bixbyite Y2O3, complex of N on the O site and N on the O site, charge +1, spin 1/2, about C2 symmetry, nucleus: O with 4 Y at 2.25 to 2.32 Å, 3.56 Å from the atom with the most spin, mean of 2 alike by PBEsol on HSE06 geometries => ¹⁷O isotropic hyperfine coupling constant -0.20 MHz, ¹⁷O anisotropic HFCC A_aniso (A∥ = A_iso + 2A_aniso) 0.39 MHz, e²qQ/h for ¹⁷O -0.61 MHz, spin density integrated over the atom's Voronoi cell 0.003 electrons
ferroelectric orthorhombic HfO2, complex of Ta on the Hf site and the H interstitial, charge -1, spin 1/2, about C1 symmetry, nucleus: O with 1 Ta at 2.13 Å and 3 Hf at 2.19 to 2.25 Å, 2.13 Å from the atom with the most spin by DD-PBE0 on HSE06 geometries (remark: the electron may be partly the host's own) => ¹⁷O isotropic hyperfine coupling constant 0.58 MHz, ¹⁷O anisotropic HFCC A_aniso (A∥ = A_iso + 2A_aniso) -4.33 MHz, e²qQ/h for ¹⁷O 1.76 MHz, spin density integrated over the atom's Voronoi cell 0.037 electrons
zircon (ZrSiO4), La on the Zr site, charge +1, spin 1, about C1 symmetry, nucleus: O with 1 Si at 1.65 Å and 1 Zr at 2.11 Å, with the most spin by r2SCAN on HSE06 geometries (remark: the defect's images may have set the spin's place; in a test radical the isotropic part was over 25% off the all-electron value) => ¹⁷O isotropic hyperfine coupling constant -39.3 MHz, ¹⁷O anisotropic HFCC A_aniso (A∥ = A_iso + 2A_aniso) -40.0 MHz
HfZrO4 (space group #7), complex of Mg on the Hf site and W on the Hf site, polar orthorhombic phase, Hf and Zr in alternate (001) planes, charge -1, spin 1/2, about C1 symmetry, nucleus: O with 1 W at 2.06 Å, 2 Zr at 2.17 to 2.30 Å and 1 Hf at 2.29 Å, 2.06 Å from the atom with the most spin by DFT-HSE06 => ¹⁷O isotropic hyperfine coupling constant 0.40 MHz, ¹⁷O anisotropic HFCC A_aniso (A∥ = A_iso + 2A_aniso) -4.98 MHz, e²qQ/h for ¹⁷O -2.13 MHz, EFG asymmetry parameter η 0.66, spin density integrated over the atom's Voronoi cell 0.039 electrons, p contribution to the site's PAW-sphere spin magnetisation 0.011 electrons
α-quartz SiO2 (space group P3221), Mg on Si's site next to Mg on Si's site, charge -1, spin 1/2, about C1 symmetry, nucleus: O with 1 O at 1.32 Å and 1 Mg at 2.25 Å, part of the defect and with the most spin by PBEsol on HSE06 geometries => ¹⁷O isotropic hyperfine coupling constant -22.2 MHz, ¹⁷O anisotropic HFCC A_aniso (A∥ = A_iso + 2A_aniso) -104 MHz, e²qQ/h for ¹⁷O 17.3 MHz, spin density integrated over the atom's Voronoi cell 0.609 electrons
zircon-type HfSiO4, Ti on the Hf site, charge -2, spin 1, about Cs symmetry, nucleus: O with 1 Si at 1.60 Å, 1 Hf at 2.15 Å and 1 Ti at 2.19 Å, 2.19 Å from the atom with the most spin, mean of 2 alike by DD-PBE0 on HSE06 geometries => ¹⁷O isotropic hyperfine coupling constant 1.51 MHz, ¹⁷O anisotropic HFCC A_aniso (A∥ = A_iso + 2A_aniso) 0.46 MHz, e²qQ/h for ¹⁷O -2.82 MHz, spin density integrated over the atom's Voronoi cell 0.025 electrons
monoclinic ZrO2 (space group #14), Ni on the Zr site, charge -1, spin 1/2, about C1 symmetry, nucleus: O with 1 Ni at 2.00 Å and 3 Zr at 2.18 to 2.30 Å, 2.0 Å from the atom with the most spin by DD-PBE0 on HSE06 geometries => ¹⁷O isotropic hyperfine coupling constant -3.64 MHz, ¹⁷O anisotropic HFCC A_aniso (A∥ = A_iso + 2A_aniso) 4.75 MHz, e²qQ/h for ¹⁷O -3.99 MHz, spin density integrated over the atom's Voronoi cell -0.032 electrons
periclase (MgO), complex of B on the Mg site and Ti on the Mg site, charge +1, spin 1, about C1 symmetry, nucleus: O with 5 Mg at 2.08 to 2.12 Å and 1 Ti at 2.18 Å, 2.18 Å from the atom with the most spin by DD-PBE0 on HSE06 geometries => ¹⁷O isotropic hyperfine coupling constant 0.18 MHz, ¹⁷O anisotropic HFCC A_aniso (A∥ = A_iso + 2A_aniso) -2.35 MHz, e²qQ/h for ¹⁷O 0.53 MHz, spin density integrated over the atom's Voronoi cell 0.039 electrons
argutite (GeO2), vanadium on the Ge site, charge -1, spin 1, about D2h symmetry, nucleus: O with 2 Ge at 1.84 Å and 1 V at 1.97 Å, 1.97 Å from the atom with the most spin, mean of 2 alike by DFT-HSE06 => ¹⁷O isotropic hyperfine coupling constant 4.60 MHz, ¹⁷O anisotropic HFCC A_aniso (A∥ = A_iso + 2A_aniso) 0.79 MHz, e²qQ/h for ¹⁷O 6.27 MHz, EFG asymmetry parameter η 0.56, spin density integrated over the atom's Voronoi cell 0.005 electrons, s-orbital spin population in the atom's PAW sphere -0.001 electrons
sapphire (Al2O3), Nb on the Al site, charge -1, spin 3/2, about C3 symmetry, nucleus: O with 3 Al at 1.81 to 1.98 Å and 1 Nb at 2.16 Å, 2.16 Å from the atom with the most spin, mean of 3 alike by r2SCAN on HSE06 geometries (remark: in a test radical the isotropic part was over 25% off the all-electron value) => ¹⁷O isotropic hyperfine coupling constant -3.85 MHz, ¹⁷O anisotropic HFCC A_aniso (A∥ = A_iso + 2A_aniso) 1.19 MHz
rutile (TiO2), Re on the Ti site, charge 0, spin 3/2, about D2h symmetry, nucleus: O with 2 Ti at 1.95 Å and 1 Re at 2.00 Å, 2.0 Å from the atom with the most spin, mean of 2 alike by PBEsol on HSE06 geometries => ¹⁷O isotropic hyperfine coupling constant 2.21 MHz, ¹⁷O anisotropic HFCC A_aniso (A∥ = A_iso + 2A_aniso) 1.16 MHz, e²qQ/h for ¹⁷O -2.46 MHz, spin density integrated over the atom's Voronoi cell 0.074 electrons
β-Ga2O3 (space group C2/m), C on O's site next to Zn on Ga's site, charge 0, spin 1/2, on the Ga site with 4 O at a mean 1.84 Å and the O site with 3 Ga at a mean 1.87 Å, about C1 symmetry, nucleus: O with 1 Zn at 1.95 Å and 3 Ga at 1.97 to 2.02 Å, 2.92 Å from the atom with the most spin by r2SCAN on HSE06 geometries (remark: in a test radical the isotropic part was over 25% off the all-electron value) => ¹⁷O isotropic hyperfine coupling constant -15.5 MHz, ¹⁷O anisotropic HFCC A_aniso (A∥ = A_iso + 2A_aniso) -6.24 MHz
hexagonal La2O3, complex of F on the O site and a vacant O site, charge -2, spin 3/2, on the O site with 6 La at a mean 2.73 Å and the O site with 4 La at a mean 2.39 Å, about Cs symmetry, nucleus: O with 4 La at 2.30 to 2.43 Å, 2.43 Å from the atom with the most spin, mean of 2 alike by PBEsol on HSE06 geometries (remark: the ground state is unsure) => ¹⁷O isotropic hyperfine coupling constant -0.10 MHz, ¹⁷O anisotropic HFCC A_aniso (A∥ = A_iso + 2A_aniso) 0.85 MHz, e²qQ/h for ¹⁷O -1.11 MHz, spin density integrated over the atom's Voronoi cell 0.109 electrons
rutile SnO2 (space group P42/mnm), Cr on Sn's site, charge 0, spin 1, about D2h symmetry, nucleus: O with 3 Sn at 2.05 to 2.06 Å, 3.63 Å from the atom with the most spin, mean of 4 alike by DD-PBE0 on HSE06 geometries => ¹⁷O isotropic hyperfine coupling constant -0.24 MHz, ¹⁷O anisotropic HFCC A_aniso (A∥ = A_iso + 2A_aniso) -0.17 MHz, e²qQ/h for ¹⁷O 6.72 MHz, spin density integrated over the atom's Voronoi cell 0.000 electrons
cubic In2O3, Ru on the In site, charge +1, spin 1, on the In site with 6 O at a mean 2.18 Å, about Ci symmetry, nucleus: O with 1 Ru at 1.97 Å and 3 In at 2.22 to 2.30 Å, 1.97 Å from the atom with the most spin, mean of 2 alike by DFT-HSE06 => ¹⁷O isotropic hyperfine coupling constant -2.77 MHz, ¹⁷O anisotropic HFCC A_aniso (A∥ = A_iso + 2A_aniso) 4.66 MHz, e²qQ/h for ¹⁷O -3.06 MHz, EFG asymmetry parameter η 0.49, spin density integrated over the atom's Voronoi cell 0.102 electrons, s-orbital spin population in the atom's PAW sphere 0.001 electrons
sinoite (Si2N2O), vanadium on the Si site, charge -2, spin 3/2, about C1 symmetry, nucleus: O with 1 Si at 1.57 Å and 1 V at 1.92 Å, 1.92 Å from the atom with the most spin by r2SCAN on HSE06 geometries (remark: in a test radical the isotropic part was over 25% off the all-electron value) => ¹⁷O isotropic hyperfine coupling constant 2.01 MHz, ¹⁷O anisotropic HFCC A_aniso (A∥ = A_iso + 2A_aniso) -1.16 MHz